DFT results

| compound | symmetry | case | theory | remark | result |
|---|---|---|---|---|---|
| AlSeAt | C2/m | Sb substituting for Se, 1 in 12 | HSE06+D3(BJ) | - | calculated largest gap near EF 1.893 eV; calculated ε(lowest unoccupied) − ε(highest occupied) 0.000 eV |
| tetragonal Ti4TaC4 | I4/m | neutral vacancy on the Ta sublattice (V_{Ta}), 36-site supercell, all Δμ = 0 relative to the elemental phases | r²SCAN | - | formation energy E_f 4.63 eV |
| rhombohedral ordered Ca3Mo0.5W0.5O6 | R-3 | - | PBEsol | doubtful | hole eff. mass (directional harmonic avg.) 3.303 m_e |
| CoCu3 | C2/m | (010) surface, 7.4 Å film | r²SCAN | - | WF 4.40 eV |